crystal, symmetry, expt., theory, result
LaPdSb2, P4/nmm, -, r2SCAN+rVV10, crystallographic density Dx 7.93 g/cm^3; E_compound − E_competing phases 8 meV/atom; atomisation energy per atom 4.56 eV/atom; DOS(EF) 0.68 per eV per atom
CrB-type SrSi, -, "density = 3.47 g/cm³ (CrB type (CaSi isotype), single crystal, X-ray density)", rev-vdW-DF2, crystallographic density Dx 3.54 g/cm^3; E_compound − E_competing phases -47 meV/atom; DOS(EF) 0.36 per eV per atom
3R-ZrCl2, R3m, -, rev-vdW-DF2, crystallographic density Dx 4.21 g/cm^3; E_compound − E_competing phases -110 meV/atom
MgGe2O4, P2/m, -, r²SCAN, crystallographic density Dx 4.29 g/cm^3; E_compound − E_competing phases 86 meV/atom; atomisation energy per atom 4.96 eV/atom
TlGa(BO3)2, P312, -, r²SCAN, crystallographic density Dx 6.43 g/cm^3; atomisation energy per atom 5.39 eV/atom
Ti2SnAs, P-6m2, -, GGA-PBEsol, crystallographic density Dx 6.61 g/cm^3; DOS(EF) 0.71 per eV per atom
BaSr2Br5Cl, Pm, -, r²SCAN, crystallographic density Dx 4.51 g/cm^3; E_compound − E_competing phases 13 meV/atom; atomisation energy per atom 4.04 eV/atom
KLiTe, P4/nmm, -, r2SCAN+rVV10, crystallographic density Dx 3.27 g/cm^3; E_compound − E_competing phases -69 meV/atom; atomisation energy per atom 2.94 eV/atom
wurtzite CuCl, P63mc, "CuCl (F-43m): cohesive energy = 143 kcal/mol; CuCl (nantokite, F-43m): density = 4.14 g/cm³ (measured specific gravity)", r²SCAN, crystallographic density Dx 4.28 g/cm^3; E_compound − E_competing phases 53 meV/atom; atomisation energy per atom 3.15 eV/atom
CuSiP2, I-42d, -, r²SCAN, crystallographic density Dx 3.60 g/cm^3; E_compound − E_competing phases 68 meV/atom; atomisation energy per atom 4.01 eV/atom; DOS(EF) 0.59 per eV per atom
LaAgOF2, Pnma, -, r²SCAN, crystallographic density Dx 5.84 g/cm^3; atomisation energy per atom 5.16 eV/atom
AgC2N3, Cmcm, -, optB86b-vdW, crystallographic density Dx 3.43 g/cm^3; E_compound − E_competing phases 422 meV/atom
SnCl2, P-3m1, "SnCl2 (Pnma): density = 3.95 g/cm³ (given as specific gravity), cohesive energy = 207.9 kcal/mol, or 3.005 eV per atom (atomization energy from thermochemical data)", r2SCAN+rVV10, crystallographic density Dx 3.55 g/cm^3; atomisation energy per atom 3.15 eV/atom
BaCaSi, Pnma, -, LAK, crystallographic density Dx 3.41 g/cm^3
Al2PBr3, P2_1/m, -, r2SCAN+rVV10, crystallographic density Dx 3.06 g/cm^3; E_compound − E_competing phases 108 meV/atom; atomisation energy per atom 3.55 eV/atom
RuOsGe3, Pnc2, -, r2SCAN+rVV10, crystallographic density Dx 11.15 g/cm^3; E_compound − E_competing phases -7 meV/atom; atomisation energy per atom 5.71 eV/atom